First-principles data

According to HSE06, As substituting for Si in WTi2C2Si (P63/mmc) (1 in 8) has a D(E) averaged from about 0.4 eV below to about 0.4 eV above E_F of 0.329 states/eV per atom. According to HSE06, a neutral In-on-Pd antisite defect (InPd) in Ag₂AlInPd₂Zr₂ (P4̄m2) (supercell size: 32 atoms, reference: pure elements) (remark: doubtful: it includes the strain energy of another functional's geometry) has an E_f of 1.79 eV. According to vdW-DF, AgAuSn₈ (C222) has a heat of formation of 0.06 eV per atom. At the PET-OMat-S (machine-learned potential) level, Fe₄IrRu₄ (I4/mmm) shows a bulk modulus B_0 of 250 GPa. According to r2SCAN, a neutral vacancy on the Se sublattice (VSe) (site 3 of 3) in Pb₈S₅Se₃ (Pm) (supercell size: 32 atoms) has a calculated maximum bandgap in the neighbourhood of the Fermi energy of 0.350 eV and a calculated HOMO-LUMO gap of 0.350 eV. According to EAM (force field), the PtTi₂(100) surface (I4/mmm) (thickness t = 7.8 Å) has a surface energy σ of 1.81 J/m^2. At the BEEF-vdW level, the (001) surface of HfCrAl4 (Pmma) (19.7 Å film) (remark: doubtful: it includes the strain energy of another functional's geometry) shows a surface energy σ of 1.31 J/m^2. At the PBEsol level, Hf substituting for Ca in Ca2MgCu3Sn4 (C222) (1 in 6) shows a D(E) averaged from about 0.4 eV below to about 0.4 eV above E_F of 0.338 states/eV per atom. According to GAM, La3CoGa3Sn2 (P-62m) has a D(E) averaged from about 0.2 eV below to about 0.2 eV above E_F of 0.701 states/eV per atom. According to HISS, the NiPd₃Zn₂(010) surface (Cmmm) (thickness t = 19.0 Å) has a calculated bandgap of 0.00 eV. At the N12 level, a Pt-for-Au substitution (PtAu) in Al₂AuZr₂ (P4/mbm) (substituted fraction x = 1/8) (remark: doubtful: it includes the strain energy of another functional's geometry) shows a substitution energy E_sub of -1.12 eV. At the HSE06 level, CdO₈Zn₃ (R3̄) shows a heat of formation of -0.73 eV per atom.